1. adsorbate-free Pt(111) surface, ordered monolayer of the sulfonic acid C18H38O3S (R-SO3H → RSO3* + ½ H2, R = octadecyl), 4.28 molecules per nm², 2 per cell: r2SCAN+rVV10 on rev-vdW-DF2 geometries (remark: not checked against measurements; includes a rearrangement of the surface) reaction energy per molecule relative to the uncoated surface and gas-phase molecules (negative = favorable) -2.26 eV
2. clean GaN(10-10) surface, ordered monolayer of the alcohol C10H5F17O (R-OH → RO* + H*, R = 1H,1H,2H,2H-perfluorodecyl, H* on a surface anion), 2.03 molecules per nm², 1 per cell: BEEF-vdW on rev-vdW-DF2 geometries (remark: not checked against measurements) reaction energy per molecule relative to the uncoated surface and gas-phase molecules (negative = favorable) -3.01 eV
3. bare monoclinic ZrO2(001), ordered monolayer of the alcohol C12H26O (R-OH → RO* + H*, R = dodecyl, H* on a surface anion), 2.48 molecules per nm², 2 per cell: rev-vdW-DF2 (remark: not checked against measurements; the surface may rebuild to a lower form; includes a rearrangement of the surface) reaction energy per molecule relative to the uncoated surface and gas-phase molecules (negative = favorable) -2.84 eV, reaction energy per unit area relative to the uncoated surface and gas-phase molecules (negative = favorable) -7.1 eV/nm²
4. bare Rh(111), ordered monolayer of the amine C8H19N (R-NH2 → RNH2*, R = octyl), 5.36 molecules per nm², 1 per cell: rev-vdW-DF2 (remark: not checked against measurements) reaction energy per molecule relative to the uncoated surface and gas-phase molecules (negative = favorable) -1.53 eV, reaction energy per unit area relative to the uncoated surface and gas-phase molecules (negative = favorable) -8.2 eV/nm², work function of the unfunctionalized surface 5.46 eV
5. adsorbate-free Ta(110) surface, ordered monolayer of the carboxylic acid C5H10O2 (R-COOH → RCOO* + ½ H2, R = butyl), 3.72 molecules per nm², 2 per cell: rev-vdW-DF2 (remark: not checked against measurements; a carboxylate has bent over, and binds through its carbon too) reaction energy per molecule relative to the uncoated surface and gas-phase molecules (negative = favorable) -3.73 eV, reaction energy per unit area relative to the uncoated surface and gas-phase molecules (negative = favorable) -13.9 eV/nm²
6. bare Ir(111), ordered monolayer of the phosphonic acid C6H6F9O3P (R-PO(OH)2 → RPO3H* + ½ H2, R = 1H,1H,2H,2H-perfluorohexyl), 3.14 molecules per nm², 2 per cell: optB88-vdW on rev-vdW-DF2 geometries (remark: not checked against measurements; a thicker slab probably binds a little more strongly) reaction energy per molecule relative to the uncoated surface and gas-phase molecules (negative = favorable) -2.04 eV
7. bare AlN(10-10), ordered monolayer of the thiol C12H10S (R-SH → RS* + H*, R = biphenyl-4-yl, H* on a surface anion), 3.24 molecules per nm², 1 per cell: optB88-vdW on rev-vdW-DF2 geometries (remark: not checked against measurements) reaction energy per molecule relative to the uncoated surface and gas-phase molecules (negative = favorable) -4.05 eV
8. clean rutile SnO₂ (110) surface, ordered monolayer of the phosphonic acid C6H6F9O3P (R-PO(OH)2 → RPO3H* + H*, R = 1H,1H,2H,2H-perfluorohexyl, H* on a surface anion), 2.33 molecules per nm², 1 per cell: rev-vdW-DF2 (remark: not checked against measurements; sensitive to the slab's thickness; protons moved, so the layer isn't quite the equation's product) reaction energy per molecule relative to the uncoated surface and gas-phase molecules (negative = favorable) -4.16 eV, reaction energy per unit area relative to the uncoated surface and gas-phase molecules (negative = favorable) -9.7 eV/nm²
9. bare Ni(111), ordered monolayer of the phosphonic acid C12H24F3O3P (R-PO(OH)2 → RPO3H* + ½ H2, R = 12,12,12-trifluorododecyl), 3.85 molecules per nm², 1 per cell: optB88-vdW on rev-vdW-DF2 geometries (remark: not checked against measurements) reaction energy per molecule relative to the uncoated surface and gas-phase molecules (negative = favorable) -2.87 eV
10. bare RuAl(110), ordered monolayer of the thiol C12H23F3S (R-SH → RS* + ½ H2, R = 12,12,12-trifluorododecyl), 3.19 molecules per nm², 2 per cell: optB88-vdW on rev-vdW-DF2 geometries (remark: not checked against measurements; r2SCAN+rVV10's magnetism here may be an artefact) reaction energy per molecule relative to the uncoated surface and gas-phase molecules (negative = favorable) -3.40 eV
11. bare anatase TiO₂(101) slab, ordered monolayer of the carboxylic acid C13H23F3O2 (R-COOH → RCOO* + H*, R = 12,12,12-trifluorododecyl, H* on a surface anion), 2.58 molecules per nm², 1 per cell: BEEF-vdW on rev-vdW-DF2 geometries (remark: not checked against measurements) reaction energy per molecule relative to the uncoated surface and gas-phase molecules (negative = favorable) -1.82 eV
12. adsorbate-free Cu(100) surface, ordered monolayer of the thiol C11H22S (R-SH → RS* + ½ H2, R = undec-10-enyl), 4.51 molecules per nm², 2 per cell: r2SCAN+rVV10 on rev-vdW-DF2 geometries (remark: not checked against measurements; without the metal adatoms that real thiolates bind) reaction energy per molecule relative to the uncoated surface and gas-phase molecules (negative = favorable) -2.55 eV